{"formula": "tetragonal MnFe2Ni", "sg": "P4mm", "xc": "PBE", "intraband plasma energy for polarisation parallel to the c axis [eV]": 4.215, "orientation-averaged ρλ product [10⁻¹⁶ Ω m²]": 5.890, "bulk resistivity × MFP, basal plane [10⁻¹⁶ Ω m²]": 4.820, "ρλ figure of merit for c-axis transport [10⁻¹⁶ Ω m²]": 10.59}
{"formula": "Fe2PtCo", "sg": "I4/mmm", "xc": "PBEsol", "intraband plasma energy for polarisation parallel to the c axis [eV]": 5.326, "orientation-averaged ρλ product [10⁻¹⁶ Ω m²]": 6.603, "bulk resistivity × MFP, basal plane [10⁻¹⁶ Ω m²]": 5.828, "ρλ figure of merit for c-axis transport [10⁻¹⁶ Ω m²]": 8.994}
{"formula": "TiH2", "sg": "P42/mnm", "xc": "PBEsol", "remark": "doubtful", "intraband plasma energy for polarisation parallel to the c axis [eV]": 2.219, "ρλ figure of merit for c-axis transport [10⁻¹⁶ Ω m²]": 26.11}
{"formula": "tetragonal RhCo2Ni", "sg": "P4/mmm", "xc": "PBEsol", "intraband plasma energy for polarisation parallel to the c axis [eV]": 5.456, "orientation-averaged ρλ product [10⁻¹⁶ Ω m²]": 5.311, "bulk resistivity × MFP, basal plane [10⁻¹⁶ Ω m²]": 4.758, "ρλ figure of merit for c-axis transport [10⁻¹⁶ Ω m²]": 6.920}
{"formula": "L10 NiFe", "xc": "PBE+rVV10L", "intraband plasma energy for polarisation parallel to the c axis [eV]": 6.226, "orientation-averaged ρλ product [10⁻¹⁶ Ω m²]": 7.150, "bulk resistivity × MFP, basal plane [10⁻¹⁶ Ω m²]": 6.795, "ρλ figure of merit for c-axis transport [10⁻¹⁶ Ω m²]": 7.983}
{"formula": "rhombohedral NiPt", "sg": "R-3m", "xc": "PBEsol", "intraband plasma energy for polarisation parallel to the c axis [eV]": 6.106, "orientation-averaged ρλ product [10⁻¹⁶ Ω m²]": 4.913, "bulk resistivity × MFP, basal plane [10⁻¹⁶ Ω m²]": 4.573, "ρλ figure of merit for c-axis transport [10⁻¹⁶ Ω m²]": 5.768}
{"formula": "hexagonal CoPd", "sg": "P-6m2", "xc": "PBE", "intraband plasma energy for polarisation parallel to the c axis [eV]": 5.962, "orientation-averaged ρλ product [10⁻¹⁶ Ω m²]": 7.153, "bulk resistivity × MFP, basal plane [10⁻¹⁶ Ω m²]": 6.797, "ρλ figure of merit for c-axis transport [10⁻¹⁶ Ω m²]": 7.989}
{"formula": "rhombohedral RuCoNi2", "sg": "R-3m", "xc": "PBEsol", "intraband plasma energy for polarisation parallel to the c axis [eV]": 4.878, "orientation-averaged ρλ product [10⁻¹⁶ Ω m²]": 5.271, "bulk resistivity × MFP, basal plane [10⁻¹⁶ Ω m²]": 4.578, "ρλ figure of merit for c-axis transport [10⁻¹⁶ Ω m²]": 7.558}